Computed values

According to GFN1-xTB (tight binding), monoclinic GaB3PAs3 (Cm) has an isotropic shear modulus μ (Hill approximation) of 80.26 GPa, a Hill Young's modulus EH of 196.2 GPa, a Poisson's ratio from the Hill-averaged bulk and shear moduli of 0.222, a theoretical Vickers hardness (Hv, empirical model) of 12.12 GPa, a polycrystalline P-wave velocity of 6.791 km/s and a shear sound speed (polycrystalline) of 4.059 km/s. According to PET-OMat-S (machine-learned potential), tetragonal Cd4SnTe5 (I4/mmm) has an isotropic shear modulus μ (Hill approximation) of 20.38 GPa, a Hill Young's modulus EH of 52.92 GPa, a c11 of 68.22 GPa, a c12 of 34.20 GPa, a c13 of 27.42 GPa and a c33 of 78.41 GPa. At the SevenNet-l3i5+D3(BJ) (machine-learned potential) level, rhombohedral In6NP4As (R3) shows an isotropic shear modulus μ (Hill approximation) of 26.96 GPa, a Hill Young's modulus EH of 70.18 GPa, a c11 of 96.98 GPa, a c12 of 41.63 GPa, a c13 of 37.13 GPa and a c33 of 105.2 GPa. At the EAM (force field) level, tetragonal ZrPd2Au (I4/mmm) shows an isotropic shear modulus μ (Hill approximation) of 24.46 GPa, a Hill Young's modulus EH of 69.73 GPa, a c11 of 165.4 GPa, a c12 of 149.5 GPa, a c13 of 149.6 GPa and a c33 of 171.2 GPa. At the PBEsol level, rhombohedral Cs4STe (R-3m) shows an isotropic shear modulus μ (Hill approximation) of 4.67 GPa, a Hill Young's modulus EH of 12.53 GPa, a c11 of 18.09 GPa, a c12 of 10.23 GPa and a c13 of 10.61 GPa. According to PET-MAD-S 1.6 (machine-learned potential), monoclinic HgZn2SSe2 (Cm) has an isotropic shear modulus μ (Hill approximation) of 24.36 GPa, a Hill Young's modulus EH of 64.29 GPa, a Poisson's ratio from the Hill-averaged bulk and shear moduli of 0.319, a polycrystalline P-wave velocity of 3.879 km/s, a shear sound speed (polycrystalline) of 1.998 km/s and a Debye characteristic temperature from elastic data of 232.1 K. According to PET-OMAD-S (machine-learned potential), MgZn7S6Se2 (P3m1) has an isotropic shear modulus μ (Hill approximation) of 28.99 GPa, a Hill Young's modulus EH of 76.37 GPa, a c11 of 112.0 GPa, a c12 of 53.86 GPa, a c13 of 41.70 GPa and a c33 of 129.0 GPa. According to PET-OMAD-S (machine-learned potential), tetragonal HfTi2Ru3 (P4/mmm) has an isotropic shear modulus μ (Hill approximation) of 98.32 GPa, a Hill Young's modulus EH of 253.8 GPa, a c11 of 382.5 GPa, a c12 of 104.0 GPa, a c13 of 114.3 GPa and a c33 of 386.6 GPa.